| Crystal | Symmetry | Case | Method | Remark | Result |
|---|---|---|---|---|---|
| glassy HfO2 | - | one N2 molecule, bottleneck of one cell, d(center–nearest atom) = 1.35 Å in the unperturbed host, guest–host d_min = 2.12 Å for N···O | rev-vdW-DF2 on r2SCAN+rVV10 geometries | not checked against measurements; a learned potential made the glass; bonds of the glass change; for the intact gas, which may also react with the glass; the gas reacts beyond the saddle; a lower path may be missing | permeation activation energy EP (maximum along the most favorable pathway through the glass, measured from the free gas) 6.23 eV; diffusion barrier (highest point on the lowest-barrier path through the glass, relative to the lowest-energy site) 4.45 eV |
| single gas-phase pair of neutral Cr and Kr atoms | - | lowest-lying state found, central collision (b = 0), energy in the centre-of-mass frame | scalar-relativistic ωB97M-V | not checked against measurements | internuclear separation at closest approach for E = 1000 eV 0.564 Å; internuclear separation at closest approach for E = 3000 eV 0.3902 Å |
| bare Si(100) in the p(2×2) buckled-dimer reconstruction | - | Cl atom (bonded to Al) of intact adsorbed AlCl3, 0.85 nm⁻² coverage | r2SCAN+rVV10 | - | bonded Cl–Al distance 2.09 Å; height above the topmost non-hydrogen atom of the adsorbate-free surface 3.8 Å |
| the gas-phase dissociation GaOI → GaI + O | - | - | CCSD(T)//ωB97X-D3(BJ) | not checked against measurements | BDE at 0 K 3.34 eV |
| a single Mo adatom on Ta(110) with Bi in a quarter of its top layer | - | - | GGA-PBEsol | not checked against measurements; the adatom is metastable, as it's lower once it enters or rearranges the surface; it may sink or react before it hops; the adatom is partly embedded, or the surface buckles under it; the added element's arrangement is assumed | minimum activation energy for surface diffusion by hopping 1.038 eV |
| t-Hf0.5Zr0.5O2:La (P42/nmc) with 6.25% La on the cation sublattice and 1.56% charge-compensating V_O on the O sublattice | - | on a (001) polar-phase template at -2% epitaxial strain, in its own energetically favored orientation, one Hf15Zr15La2O63 quasirandom configuration | r2SCAN+rVV10 | - | effective coordination number of La 7.2; mean La bond length 2.404 Å; effective coordination number of Hf 6.5; mean Hf bond length 2.119 Å; effective coordination number of Zr 6.9; mean Zr bond length 2.151 Å |
| Al(N(CH3)2)2I → Al(N(CH3)2)2 + I (all species adsorbed, Al3Ta(110), Al termination) | - | - | rev-vdW-DF2 | this method puts whole depositions too far uphill | energy of reaction with all species adsorbed separately 0.48 eV |
| amorphous SiO2 with a surface OH concentration of 4.1 × 10¹⁴ cm⁻² | - | etch step (*O)2SiF2 + H2S(g) → (*O)SiF2(SH) + *OH (H2S breaking the Si-O back bond; once the site has reacted with 1 HF), site: Si, initial bonds: F 1.57 Å, F 1.58 Å, O 1.60 Å, O 1.61 Å, bond broken: 1.61 Å, cell area: 1.45 nm² | transition-state theory on HSE06-D3(BJ)//r2SCAN+rVV10 with a ωB97M-V cluster correction | r2SCAN+rVV10 missed its lab check on barriers; one patch of a glass that a learned potential made; one site of one small amorphous model; the surface is metastable, as it has a lower form | log10 of the reaction rate per free site in s⁻¹ from the gas phase at 1 Torr and 25 °C -23.1; log10 of the reaction rate per free site in s⁻¹ from the gas phase at 1 Torr and 250 °C -12.4; log10 of the reaction rate per free site in s⁻¹ from the gas phase at 1 Torr and 600 °C -6.5; common logarithm of the rate coefficient in s⁻¹ for crossing the barrier from the adsorbed state at 25 °C -19.5; common logarithm of the rate coefficient in s⁻¹ for crossing the barrier from the adsorbed state at 250 °C -6.3; common logarithm of the rate coefficient in s⁻¹ for crossing the barrier from the adsorbed state at 600 °C 0.7 |
| cyclo[CH(O)CHCH2CHCHCH]_ads → cyclo[CCH(O)CHCH2CHCH]_ads + H_ads at the iridium (211) surface | - | - | optB88-vdW//rev-vdW-DF2 | not checked against measurements | energy of reaction with all species adsorbed separately 0.22 eV |
| Ag | Fm-3m | interstitial B, in the lowest form on its migration path | GGA-PBEsol | this method missed its lab check | V_rel 10.5 Å³ |
| gaseous Cu(acac)2 | - | name: bis(acetylacetonato)copper | ωB97M-V//ωB97X-D3(BJ) | not checked against measurements | vertical ionization energy 8.27 eV; VEA 0.30 eV; electron affinity (adiabatic) 1.28 eV; VDE (anion) 2.45 eV |
| H-covered InP(001), 2×2 reconstructed | - | reaction Al(CH3)3(g) + H* → Al(CH3)2* + CH4(g) (exchange with a surface group; the molecule's C atom bonds to the surface group's H atom, and the rest of the molecule stays on the surface) at a surface P atom, one H atom per surface dimer, 1.39 nm² supercell | HSE06-D3(BJ)//r2SCAN+rVV10 | not checked against measurements | E_ads of the unreacted molecule (negative = bound) -1.28 eV; E_rxn (separated products vs. separated reactants) -1.10 eV; ΔE_rxn from the separated reactants to the adsorbed products, prior to desorption -1.34 eV; product desorption energy 0.24 eV |